DFT results

Ti₂CSn MAX phase, (0001) biaxial strain, ε = +1.6%; PET-MAD-S 1.6 (machine-learned potential); V/N: 15.3 Å³ per atom
ordered Ba₀.₅Sr₀.₅HfO₃ (P4/mmm), (001) biaxial strain, ε = -1.5%; PBEsol; lattice strain perpendicular to the (001) planes: 0.702 %